At the HSE06 level, a Mg-vacancy complex (MgC–VC) in C (#227) (charge +1, spin 3/2, about C2h symmetry, nucleus: C with 4 C at 1.53 to 1.55 Å, 2.4 Å from the atom with the most spin, mean of 2 alike) (remark: a state with opposed spins is lower; the ground state is unsure) shows a ¹³C isotropic hyperfine parameter a_iso of 8.34 MHz, a ¹³C anisotropic hyperfine parameter b (A∥ = a + 2b) of 1.60 MHz, a net spin within the atom's Voronoi cell of 0.034 electrons, a l = 0 projected spin population in the atom's PAW sphere of 0.004 electrons and an atomic p spin population ρp (PAW sphere) of 0.023 electrons. At the HSE06 level, Si-site Mo (MoSi) in 3C-SiC (#216) (3C polytype, charge 0, spin 1, about Td symmetry, nucleus: C with 4 Si at 1.89 Å, 3.62 Å from the atom with the most spin, mean of 12 alike) shows a ¹³C isotropic hyperfine parameter a_iso of -0.19 MHz, a ¹³C anisotropic hyperfine parameter b (A∥ = a + 2b) of 0.38 MHz and a net spin within the atom's Voronoi cell of 0.001 electrons. At the r²SCAN on HSE06 geometries level, a C–Ge defect pair (CN–GeAl) in wurtzite AlN (#186) (charge -1, spin 1/2, about Cs symmetry, nucleus: C with 1 Ge at 1.91 Å and 3 Al at 1.93 to 1.95 Å, part of the defect, 1.91 Å from the atom with the most spin) (remark: this charge is never the stable one; rough, as it's sensitive to the k-mesh; in a test radical the isotropic part was over 25% off the all-electron value) shows a ¹³C isotropic hyperfine parameter a_iso of 2.00 MHz and a ¹³C anisotropic hyperfine parameter b (A∥ = a + 2b) of 0.74 MHz. According to r²SCAN on HSE06 geometries, a C–C defect pair (CO–CO) in alpha-Al2O3 (#167) (charge +1, spin 1/2, about C1 symmetry, nucleus: C with 1 C at 1.32 Å and 3 Al at 2.02 to 2.09 Å, part of the defect and with the most spin) (remark: in a test radical the isotropic part was over 25% off the all-electron value) has a ¹³C isotropic hyperfine parameter a_iso of 34.6 MHz and a ¹³C anisotropic hyperfine parameter b (A∥ = a + 2b) of 37.8 MHz.